Calculated properties

r2SCAN+rVV10 gives F-covered AlN(101̄0) at a coverage of 4.3 F atoms/nm², starting from the clean surface (in-plane supercell area: 0.93 nm2) (remark: a rebuilt layer, which a real surface needn't reach) an initial-state mean Bader charge of the surface aluminum atoms that go on to bond 1 added F of 2.48 e, a Q_Bader (mean, after modification) of surface Al bonded to 1 added F of 2.53 e, a mean d(Al–N) of intact back bonds, pre-modification, surface Al receiving 1 added F of 1.873 Å and an average length of the unbroken Al–N back bonds after surface modification, for surface Al atoms with 1 added F attached of 1.872 Å.
rev-vdW-DF2 on r2SCAN+rVV10 geometries predicts that the reaction Si-CH3 + NH3 → Si-NH2 + CH4 of one molecule with one Si-CH3 bond in organosilicate glass (SiCOH) in porous form (methyl:Si = 2:3, cell formula Si₂₇C₁₈O₄₅H₅₄) (arithmetic mean across 3 typical bonds) (remark: the same calculation in r2SCAN+rVV10 missed its lab check on reaction energies; the glass is a bond-switching model) has a reaction energy (relative to the gas-phase molecule and pristine glass, by-product in the gas phase, negative if exothermic) of -0.61 eV.